DFT results

| Crystal | Space group | Case | Functional | Remark | Result |
|---|---|---|---|---|---|
| Al2TiN3 | Cmmm | - | DFT (PBEsol) | - | density of states within about 0.4 eV of the Fermi level 0.197 states/eV per atom; shear modulus (Hill average) 203.4 GPa; Young's modulus (Hill average) 487.6 GPa; Poisson's ratio (Hill average) 0.199; longitudinal speed of sound in a polycrystal 10.89 km/s; transverse speed of sound in a polycrystal 6.678 km/s |
| Y5O7 | C2/m | +3% uniaxial strain along [010] | r2SCAN+SOC | - | density of states within about 0.4 eV of the Fermi level 0.154 states/eV per atom |
| MoWCr4 | Pmma | - | DFT (r2SCAN) | - | density of states within about 0.4 eV of the Fermi level 1.210 states/eV per atom |
| Cu2MoSe4 | Aem2 | - | DFT (LDA) | - | density of states within about 0.4 eV of the Fermi level 0.534 states/eV per atom |
| UFe4B | P6/mmm | - | TM | doubtful | density of states within about 0.4 eV of the Fermi level 1.212 states/eV per atom; spin polarisation near the Fermi level -34.34 %; largest spin moment on one atom 1.681 μB |
| MgNiGaO4 | Imma | - | BEEF-vdW | - | density of states within about 0.4 eV of the Fermi level 0.192 states/eV per atom; spin polarisation near the Fermi level 80.37 %; largest spin moment on one atom 0.769 μB |
| TlInSn2Bi2 | Cm | - | DFT (PBEsol) | doubtful | density of states within about 0.4 eV of the Fermi level 0.482 states/eV per atom |
| HfTiRh6In4 | Amm2 | +2% biaxial strain in the (001) plane, other dimensions held | DFT (PBEsol) | - | density of states within about 0.4 eV of the Fermi level 0.480 states/eV per atom; energy relative to the unstrained cell 14.19 meV/atom; mean in-plane stress, positive in tension 7.014 GPa |